ωB97M-V/SMD//B3LYP-D4 gives the intermediate in the aqueous cleavage of the Ti-N bond of Ti(OOH)(OH)2-NHTi(OH)3 (a cluster model of titanium nitride in peroxide) by HF2⁻ (3 further explicit waters, etchant at 1 mol/L, a path on which the metal first binds the new group; at this point: with the bond whole and a new group other than water on the metal) a WBI of the Ti–N bond to the leaving group of 0.56, a partial charge on the central Ti from IAO population analysis of 1.52 e, an IAO charge on the leaving N of -0.94 e and a Wiberg bond index (WBI) for the new Ti-F bond of 0.74.

HISS predicts that a regular Si-Si bond plus Cl near the Si4O5N2-on-Si(001) interface (1.0 Å into the Si from interface 1) (remark: one site in one model; shallow levels aren't counted; the passivant doesn't stay bonded at the defect) has a ground-state charge state in the p-type limit (EF at the Si VBM) of 1 e and an equilibrium defect charge for the Fermi level at EC of Si of -1 e.

ωB97M-V/SMD//B3LYP-D4 gives the first transition state for breaking the Si-C bond of Si(CH3)(OH)2-CH3 (SiCOH low-k cluster model) with HF2⁻ in aqueous solution (3 further explicit waters, etchant at 1 mol/L, associative path; at this point: Si-F forms) a WBI of the Si–C bond to the leaving group of 0.81, a partial charge on the central Si from IAO population analysis of 1.70 e, an IAO charge on the leaving C of -0.91 e and a WBI(Si–F, forming) of 0.20.

HSE06 gives Cu on B's site in BN in F-43m (charge -1, spin 1/2, about Cs symmetry, nucleus: B with 4 N at 1.51 to 1.59 Å, 2.58 Å from the atom with the most spin, mean of 2 alike, the lower in isotropic coupling's size of 2 such) a ¹¹B quadrupolar coupling constant CQ of -0.59 MHz, an EFG asymmetry parameter η of 0.38, an atomic spin population (Voronoi partitioning) of 0.001 electrons, a net s-electron spin within the atom's projector augmented-wave sphere of -0.001 electrons and a l = 1 component of the spin population in the atom's PAW sphere of -0.002 electrons.

harmonic transition-state theory on rev-vdW-DF2 gives the reaction Al(CH3)2Cl* → Al(CH3)2* + Cl* on Al/Sc-terminated Al3Sc(111) precovered with 2.5 acac per nm² (2.03 nm² cell, acac: acetylacetonate) (remark: this method missed its lab check on clean surfaces' barriers; the barrier may be too high, as the path starts above the reactants' lowest state; may be too fast, as any rise to the separated fragments isn't counted) a log₁₀ of the forward rate constant kf (s⁻¹) at 200 °C of 4.3, a log₁₀ of the forward rate constant kf (s⁻¹) at 300 °C of 5.7, a log₁₀ of the forward rate constant kf (s⁻¹) at 400 °C of 6.7 and a log10 of the probability of reaction per impinging gas molecule at 300 °C, provided the layer does not block it of -1.1.

PBEsol on HSE06 geometries predicts that the Ta_Al defect in α-alumina in R-3c, rhombohedral (charge -3, spin 1/2, about C1 symmetry, nucleus: O with 3 Al at 1.75 to 1.89 Å and 1 Ta at 2.10 Å, 2.1 Å from the atom with the most spin) (remark: this charge is never the stable one) has an isotropic part of the ¹⁷O hyperfine tensor of 0.45 MHz, an electron–nuclear dipolar coupling constant T for ¹⁷O (A∥ = A_iso + 2T) of -7.74 MHz, a ¹⁷O nuclear quadrupole coupling e²Qq/h of 2.53 MHz and an atomic spin population (Voronoi partitioning) of 0.068 electrons.

rev-vdW-DF2 gives the reaction cyclo[CH(SiI2)CHCHCHCH]* → cyclo[CH(SiI)CHCHCHCH]* + I* on Co/Si-terminated CoSi2(110) (remark: this method missed its lab check; no saddle, as the path falls straight to the products; the top lies below the separated reactants or products) an energy barrier of the proposed pathway from the adsorbed reactant of -0.01 eV.

r2SCAN + T-matrix and Boltzmann transport gives the W_Al defect in cubic aluminum antimonide (charge +1, 2 unpaired electrons, no free-carrier scattering) (remark: this method missed its lab check on dopants that give free carriers; the defect's scattering is probably a little low; leaves out scattering by the defect's spin or reorientation) a defect concentration nd that lowers κL by 10% at 300 K of 3.4e+18 per cm³ and a defect concentration nd that lowers κL by 50% at 300 K of 4.5e+19 per cm³.

PBE0-D3(BJ)//ωB97X-D3(BJ) predicts that the gas-phase ligand exchange SiCl(CH3)3 + SiCl(CH3)3 → SiCl2(CH3)2 + Si(CH3)4 (remark: not checked against measurements; one step's saddle wasn't found in DFT) has a ΔHTS (298 K, singlet, step 1 of 2, vs. separated reactants) of 216.2 kJ mol⁻¹.

r²SCAN predicts that SiGe (F-43m) with Se on 6.25% of the Si sites (1.5×10²¹ cm⁻³) (ordered alloy, periodic array of neutral dopants, at the undoped r2SCAN lattice, site symmetry -43m, no spin-orbit coupling) (remark: not checked against measurements; its carriers are neither clearly free nor bound) has a calculated mean energy of the in-gap impurity band above the valence band maximum of 0.81 eV, a calculated onset of the in-gap impurity band (VBM set to zero) of 0.27 eV, a calculated upper limit of the impurity-induced band of gap states above the valence band maximum (VBM) of 1.01 eV, an in-gap impurity band filling of 97 %, a degree of localisation on Se of the impurity band in the gap of 12 % and a contribution from the neighbours of Se to the impurity band in the band gap of 43 %.

DD-r2SCAN gives the H_i-Ca_La associate in rhombohedral perovskite lanthanum aluminate (in its lowest form at each charge) (remark: rough, as the host's stress is far from linear; not checked against measurements) a lowest eigenvalue of the elastic dipole tensor in charge state 0 (positive for lattice expansion) of -2.7 eV, a median of the three elastic dipole tensor eigenvalues for the defect with charge 0 (positive when the crystal tends to expand) of 2.7 eV and a largest eigenvalue of the defect force-dipole tensor at charge 0 (positive when the defect expands the lattice) of 3.5 eV.

r2SCAN+rVV10 gives the band of the symmetric C-H stretch of CH2 bonded to C and N (3 modes per cell) at the reacting site after the step Si-H* + Hf(NEt2)4 → Si-Hf(NEt2)3* + HNEt2 on H-passivated Si(100)-2×1 surface made up of H–Si–Si–H dimers (1.2 nm² cell) (remark: not checked against measurements; the product may have lower forms) an infrared intensity per cell for polarization perpendicular to the surface of 20 km/mol.

r2SCAN+rVV10 predicts that one Kr atom in GeSe2 in the amorphous state (at one cell's lowest site, centred 3.64 Å from the nearest atom of the undisturbed glass, closest contact Kr to Se 3.75 Å) (remark: not checked against measurements; a learned potential made the glass) has an energy of solution from the gas phase (negative if energetically favourable) of -0.27 eV and a ZPE term in the dissolution energy of 0.01 eV.

r²SCAN gives a Zn atom (bonded to 4 O; 3.75 Å from the defect) at interstitial H (charge +1; as a hydroxyl; nearest metals Zn at 2.4 Å, Zn at 2.4 Å, Zn at 2.6 Å, Zn at 2.6 Å and In at 2.7 Å) in amorphous In-Zn oxide (In:Zn = 1:5) (remark: not checked against measurements; a learned potential made the glass; without the cell's charged background, about 0.2 eV higher per unit of positive charge; with the core hole its sign may differ) an initial-state chemical shift of the Zn 1s binding energy from its mean in the defect-free film of -0.16 eV and an initial-state zinc 1s core-electron binding energy minus that of the same atom without the defect of -0.01 eV.

TASK on r2SCAN geometries gives Cd-doped GaAlAs2 (P-4m2, 3.12% of Al sites substituted, 3.4×10²⁰ cm⁻³) (ordered alloy, periodic array of neutral dopants, at the undoped r2SCAN lattice, no spin-orbit coupling) (remark: the same calculation in HSE06 missed its lab check) a calculated shift in band-gap energy when the undoped host is given as many holes, balanced by a uniform negative background charge of 0.007 eV, a Drude effective mass of the pure host with as many valence-band holes on a homogeneous negative background of 0.465 m₀ and an unscreened plasma frequency ħω_p (undoped host, same hole density, compensating jellium) of 1.01 eV.

r²SCAN gives Sr on Hf's site next to a vacancy of O in monoclinic HfO2 in P21/c (charge 0, on the O site with 3 Hf at 2.04 to 2.14 Å) a Bader atomic charge at a single O site (distance to defect centre: 2.4 Å) of -1.29 e, a Bader atomic charge at a single O site (distance to defect centre: 2.5 Å) of -1.29 e, a mean Bader charge on 2 O atoms at 2.6 Å from the defect centre of -1.33 e, a Bader atomic charge at a single O site (distance to defect centre: 2.7 Å) of -1.34 e, a Bader atomic charge at a single Hf site (distance to defect centre: 2.8 Å) of 2.57 e and an O QTAIM charge (single atom, 3.0 Å from the defect centre, lower-valued of 2 site types there) of -1.39 e.

r2SCAN on r2SCAN+rVV10 geometries predicts that a Cl atom (bonded to 4 Cu of the surface) of adsorbed atomic Cl on adsorbate-free Cu(100) (coverage 0.99 per nm²) has an initial-state Bader charge of Cl (no core hole) of -0.57 e, a Bader atomic charge q(Cl) in the core-hole final state, hole charge counted of -0.06 e and an increase in the adsorbate's Bader electron population with the core hole (an overestimate of the charge transfer) of 0.49.

r²SCAN gives Mn diffusing by the vacancy mechanism in zirconium carbide (ZrC) in Fm-3m, cubic (on C's site, paired with a vacancy of C) a Bader charge on Mn at the saddle point of -0.26 e, a μ(Mn) at the transition state of 2.78 μ_B, a defect relaxation volume in the saddle-point configuration of 18.2 Å³, a shortest Mn-C interatomic distance at the saddle point of 1.89 Å and a shortest Mn-Zr interatomic distance at the saddle point of 2.32 Å.

r2SCAN+rVV10 gives the band of the symmetric C-H stretch of CH3 bonded to Si (3 modes per cell) at the reacting site after the step SiMe3(NMe2) → SiMe3* + NMe2* on bare (-111) surface of monoclinic ZrO2 (1.3 nm² cell) (remark: such values missed their lab check in r2SCAN+rVV10; the product may have lower forms) a harmonic wave number of the lowest-energy mode in the band of 3001 cm⁻¹ and a harmonic vibrational frequency of the band's highest mode of 3007 cm⁻¹.

transition-state theory with Eckart tunneling on PW6B95-D3(BJ)//ωB97X-D3(BJ) predicts that the homogeneous gas reaction in which CoH(PF3)3 oxidatively adds SiH2Cl2 to afford CoH(SiH2Cl)Cl(PF3)3 (remark: the same calculation in ωB97M-V missed its lab check on rates; overstated, as the saddle lies below the reactants; may be far slower at low pressure) has a common logarithm of the high-pressure limiting rate coefficient in cm³ molecule⁻¹ s⁻¹ at 100 °C of -15.4, a common logarithm of the high-pressure limiting rate coefficient in cm³ molecule⁻¹ s⁻¹ at 200 °C of -15.6, a common logarithm of the high-pressure limiting rate coefficient in cm³ molecule⁻¹ s⁻¹ at 300 °C of -15.7 and a common logarithm of the high-pressure limiting rate coefficient in cm³ molecule⁻¹ s⁻¹ at 400 °C of -15.8.

RPBE on r2SCAN geometries gives La migration by the vacancy mechanism in RuAl in Pm-3m (starting from La on Ru's site and a vacancy of Ru, whose lowest pair has La moved to Al's site) (remark: not checked against measurements; an upper bound; activation energies built on it missed their lab check) a migration barrier in all three dimensions of 2.52 eV and a maximum saddle-point energy of the dopant-moving jumps, with the lowest dopant–vacancy pair as zero of 1.47 eV.

r2SCAN+rVV10 predicts that the reaction Ni* + Hhfac(g) → Ni(hfac)(g) + 0.5 H2(g) at the added Ni atom (originally bonded to 3 Ni) on Ni(111) carrying one adatom (1.30 nm² cell) (remark: not checked against measurements) has an overall reaction energy, normalized per atom removed of 1.02 eV.

harmonic transition-state theory on RPBE//rev-vdW-DF2 predicts that the reaction Ti(CH3)2Cp2* → Ti(CH3)Cp2* + CH3* on Si/Ti-terminated C54-TiSi2(131) (axes a < b < c) (remark: the barrier may be too low, as DFT didn't follow the whole path) has a log₁₀ of the forward rate constant kf (s⁻¹) at 200 °C of 13.0, a log₁₀ of the forward rate constant kf (s⁻¹) at 300 °C of 13.1, a log₁₀ of the forward rate constant kf (s⁻¹) at 400 °C of 13.1 and a log10 of the probability of reaction per surface impingement from the gas at 300 °C of -1.4.

B3LYP-D4/C-PCM predicts that the second transition state in the aqueous cleavage of the Si-O bond of Si(C(CH3)3)(OH)2-OSiH3 (a cluster model of a low-k film or a silane's monolayer) by acid hydrolysis with H3O⁺ (3 further explicit waters, etchant at 1 mol/L, associative path; at this point: Si-O breaks) has a Si–O_LG distance (LG: leaving group) of 2.223 Å and an imaginary frequency magnitude of 88 cm⁻¹.